First-principles data

PBE predicts that neutral Cu on the Al site in Ag2Al2Cu [Immm] (pure-element reservoirs, 35-atom supercell) (remark: doubtful) has an E_form of 0.06 eV.
PBEsol gives a neutral Al-site vacancy (site 2 of 3) in Ag2Al5 [R-3m] (Ag-rich limit, 28-atom supercell) an E_form of 0.71 eV.
TPSS predicts that a neutral Ni-site vacancy (site 2 of 2) in CoNi3Si8 [Pmmm] (pure-element reservoirs, 24-atom supercell) (remark: doubtful: it includes the strain energy of another functional's geometry) has an E_form of 2.43 eV.
r2SCAN predicts that a neutral Cl-site vacancy in high-pressure rhombohedral ClKO3 (pure-element reservoirs, 45-atom supercell) has an E_form of 1.55 eV.
PBE+D3(BJ) predicts that a neutral Mo vacancy in NbMoS4 [P-6m2] (24-atom cell, from the pure elements) has an E_form of 6.84 eV.
LDA predicts that neutral Hf on the Si site in C2HfSi [R3m] (+2.25% biaxial strain in the (0001) plane of the ordered structure, 28-atom supercell, referenced to the pure elements) (remark: doubtful: it includes the strain energy of another functional's geometry) has an E_form of -1.23 eV.
MACE-MPA-0 (machine-learned potential) predicts that a neutral O-site vacancy (site 1 of 4) in hafnium titanate [P21] (pure-element reservoirs, 24-atom supercell) has an E_form of 4.84 eV.
PET-OMat-S (machine-learned potential) gives a neutral Si-on-Ge antisite in Sn2GeSi [R3m] (28-atom cell, from the pure elements) an E_form of 0.26 eV.
PBEsol predicts that a neutral O-site vacancy in corundum vanadium(III) oxide (O-rich limit, 40-atom supercell) has an E_form of 5.40 eV.
TPSS predicts that neutral Cs on the Au site in AuCsSe [Cmcm] (pure-element reservoirs, 24-atom supercell) (remark: doubtful: it includes the strain energy of another functional's geometry) has an E_form of -0.61 eV.
PBE predicts that a neutral Al-site vacancy in AlInN3Y [P3m1] (pure-element reservoirs, 24-atom supercell) has an E_form of 6.63 eV.
LDA predicts that a neutral Ru-on-Ni antisite in RuNiSi2 [Pmn21] (32-atom cell, from the pure elements) (remark: doubtful: it includes the strain energy of another functional's geometry) has an E_form of 0.37 eV.
PBE gives a neutral Cd-site vacancy (11-fold site) in gamma-brass Au5Cd8 (Au-rich limit, 26-atom supercell) (remark: doubtful) an E_form of 0.04 eV.
PBE predicts that a neutral Hg-site vacancy (site 4 of 4) in Hg4Te5Zn [Cm] (pure-element reservoirs, 30-atom supercell) (remark: doubtful) has an E_form of 1.41 eV.
PBEsol gives a neutral La-site vacancy in La4Mg3Zn [Im-3m] (pure-element reservoirs, 32-atom supercell) (remark: doubtful: it includes the strain energy of another functional's geometry) an E_form of 2.12 eV.
PBEsol predicts that a neutral Mg vacancy in MgCdTe2 [P3m1] (36-atom cell, from the pure elements) (remark: doubtful) has an E_form of 3.69 eV.